orthorhombic Ni6TiZn (Cmmm, No. 65) (on the lattice of ZrTiNi6) was studied in r2SCAN+rVV10, where its magnetic moment per atom equals 0.23 μ_B/atom. rhombohedral Ca2Co3Zn (R-3m, No. 166) was studied in WC, where its magnetic moment per atom equals 0.58 μ_B/atom. Within DFT (r2SCAN), NiP2O6 (C2/m) (on the lattice of NiV2O6) (remark: doubtful: it relaxed to a cell whose proportions differ from the given one's by over 8%) is found to have a magnetic moment per atom of 0.22 μ_B/atom. Within DFT (r2SCAN), orthorhombic Al4CoCuTa4 (Amm2, No. 38) is found to have a magnetic moment per atom of 0.16 μ_B/atom. Within revTPSS, cubic Co2GaGe (Fm-3m, No. 225) is found to have a magnetic moment per atom of 0.32 μ_B/atom. cubic AgNi7 (Fm-3m, No. 225) was studied in hybrid DFT (HSE06), where its magnetic moment per atom equals 0.91 μ_B/atom. Within DFT (PBEsol), orthorhombic BiFe2O8Sb (Immm, No. 71) (+0.8% uniaxial strain along [100]) is found to have a magnetic moment per atom of 0.00 μ_B/atom. Sc2MnAgC (P4/mmm) (+1% uniaxial strain along [001]) was studied in hybrid DFT (HSE06), where its magnetic moment per atom equals 0.00 μ_B/atom. Within DFT (r2SCAN), tetragonal CCo2RuSc (P4/mmm, No. 123) is found to have a magnetic moment per atom of 0.31 μ_B/atom. Within rVV10, trigonal S4Se2V2Zr (P-3m1, No. 164) is found to have a magnetic moment per atom of 0.23 μ_B/atom. Within DFT (PBEsol), orthorhombic iron monoaluminide (Imma, No. 74) is found to have a magnetic moment per atom of 0.82 μ_B/atom. rhombohedral F6IrPb (R-3, No. 148) was studied in DFT (PBEsol), where its magnetic moment per atom equals 0.12 μ_B/atom.